First-principles data

Q: What does r²SCAN give for the V_Ta–F complex in trigonal tantalum hemicarbide (Ta2C) (P-3m1) (F next to 3 Ta) (remark: not checked against measurements)?
A: The interstitial F–vacancy binding energy without zero-point correction (positive = attractive) is 2.85 eV and the Eb of interstitial F to the vacancy (with ZPE, Eb > 0 for attraction) is 2.89 eV.

Task: estimate the PBEsol on rescaled r2SCAN geometries result for the V_Ti–F complex in hexagonal AlNTi2 (P6_3/mmc) (F next to 1 Al and 2 Ti) (remark: not checked against measurements).
Answer: interstitial F–vacancy binding energy without zero-point correction (positive = attractive) 0.92 eV and vacancy trap binding energy for the fluorine interstitial (attraction positive, r2SCAN ZPVE included) 0.90 eV

Q: What does PBEsol on rescaled r2SCAN geometries give for F bound to a monovacancy in hexagonal rhenium (Re) (P6_3/mmc) (F next to 3 Re) (remark: not checked against measurements)?
A: The interstitial F–vacancy binding energy without zero-point correction (positive = attractive) is 3.76 eV and the vacancy trap binding energy for the fluorine interstitial (attraction positive, r2SCAN ZPVE included) is 3.80 eV.

Task: estimate the RPBE on rescaled r2SCAN geometries result for the V_Ta–F complex in hexagonal tantalum diboride (TaB2) (P6/mmm) (F next to 1 B, host B displaced off the lattice sites) (remark: not checked against measurements; the real crystal is probably full of vacancies, unlike this ideal one).
Answer: interstitial F–vacancy binding energy without zero-point correction (positive = attractive) 3.55 eV and vacancy trap binding energy for the fluorine interstitial (attraction positive, r2SCAN ZPVE included) 3.54 eV